DFT results

gaseous LaI3, name: lanthanum triiodide by ωB97M-V without VV10//ωB97X-D3(BJ) (remark: not checked against measurements) => mean static electronic polarizability ⟨α⟩ 23.4 Å³
gaseous HfH, name: hafnium monohydride by ωB97M-V without VV10//ωB97X-D3(BJ) (remark: not checked against measurements) => mean static electronic polarizability ⟨α⟩ 13.2 Å³
gaseous MnOBr, name: bromooxomanganese by ωB97M-V without VV10//ωB97X-D3(BJ) (remark: not checked against measurements; spin-contaminated) => mean static electronic polarizability ⟨α⟩ 8.02 Å³
gaseous GaF3(NHMe2), name: (dimethylamine)trifluorogallium by ωB97M-V without VV10//ωB97X-D3(BJ) (remark: not checked against measurements) => mean static electronic polarizability ⟨α⟩ 8.80 Å³
gaseous Zn(SiH3)2, name: bis(silyl)zinc by ωB97M-V without VV10//ωB97X-D3(BJ) (remark: not checked against measurements) => mean static electronic polarizability ⟨α⟩ 14.2 Å³
gaseous SnH(NH2)2, name: diamidohydridotin by ωB97M-V without VV10//ωB97X-D3(BJ) (remark: not checked against measurements) => mean static electronic polarizability ⟨α⟩ 9.98 Å³
gaseous FeBr(CO)3, name: bromotricarbonyliron by ωB97M-V without VV10//ωB97X-D3(BJ) (remark: not checked against measurements; a ground state's spin is unsure) => mean static electronic polarizability ⟨α⟩ 14.5 Å³
gaseous AlMe3(AsH3), name: (arsine)trimethylaluminium by ωB97M-V without VV10//ωB97X-D3(BJ) (remark: not checked against measurements) => mean static electronic polarizability ⟨α⟩ 15.2 Å³